Formula & Symmetry & Theory & Remark & CBM effective mass [m_e] \\
\hline
monoclinic titanium orthosilicate & No. 3 & GGA-PBE & doubtful & 1.84 \\